Simulation summary

r²SCAN+D3(BJ) gives W3VS6Se2 [P3m1] (at 2 GPa) an a-axis length of 3.182 Å, a c-axis lattice parameter of 24.32 Å, a calculated density of 7.421 g/cm3, an average nearest-neighbour interatomic distance of 2.404 Å, a smallest first-neighbour distance of sulfur of 2.327 Å and a first-shell S bond distance (max.) of 2.405 Å.
SOGGA gives Sc2GeSe [Fmmm] an electronic density of states near the Fermi level (within about 0.4 eV) of 0.265 states/eV per atom.
WC predicts that Rb2MnF6 [P63mc] (spins ferromagnetic) has a maximum site-projected spin moment of 2.677 μ_B.
PBEsol predicts that cubic potassium phosphide KP6 [Pm-3m, #221] has an enthalpy of formation of 0.45 eV atom⁻¹.
rSCAN predicts that rhombohedral Ag-Cu-Ni-Sn compound Ag3Cu2NiSn2 [R3m, #160] (at 16 GPa) has an electronic density of states near the Fermi level (within about 0.2 eV) of 0.280 states/eV per atom.
HSE06 gives hexagonal magnesium zirconium telluride MgZrTe2 [P6_3/mmc, #194] (at 0.5 GPa) a computed Eg^dir of 0.672 eV and a hole effective mass (harmonic mean over directions) of 0.652 mₑ.
modified Tersoff (force field) predicts that BC8 Si (+3.6% uniaxial strain along [001], other dimensions held) has an energy relative to the unstrained structure of 5.498 meV/atom and a longitudinal stress in uniaxial tension (+) or compression (−) of 2.617 GPa.
PBEsol+D3(BJ) gives orthorhombic CSe [Pnma, #62] a computed band gap Eg of 2.74 eV.
PBEsol gives monoclinic Ni-Ag-In compound NiAg5In4 [C2/m, #12] (+2.4% biaxial strain in the (001) plane) (remark: doubtful) an energy relative to the unstrained structure of 7.056 meV/atom.
MS1 gives tetragonal hafnium carbide Hf3C2 [P4/mbm, #127] an average volume per atom of 13.3 Å^3/atom.
LAK predicts that monoclinic silver copper sulfide AgCuS2 [P2_1/c, #14] has a computed band gap Eg of 0.00 eV.
LDA gives Rb2NaNF6 [Fm-3m] a hole effective mass (harmonic mean over directions) of 6.189 mₑ.